At the TASK level, O vacancy with added N near the amorphous HfO2/amorphous InGaZn4O7 interface (z = 0.2 Å into amorphous HfO2, with z = 0 at interface 1) (remark: one site in one model; a metastable level in HSE06; the glass itself may hold the carrier; the same calculation in HSE06 missed its lab check) shows a (0/-1) charge transition level above the VBM of amorphous InGaZn4O7 of 0.98 eV. At the r2SCAN level, an O vacancy near the interface of amorphous Al2O3 on amorphous InGaZn4O7 (5.1 Å into the amorphous Al2O3 from interface 2, at a site bonded to 3 Al) (remark: one site in one model; one charge is only metastable; a lower structure may be missing; the same calculation in HSE06 missed its lab check) shows a (+2/+1) charge transition level above the VBM of amorphous InGaZn4O7 of 3.48 eV and a (+2/0) charge transition level above the VBM of amorphous InGaZn4O7 of 3.06 eV.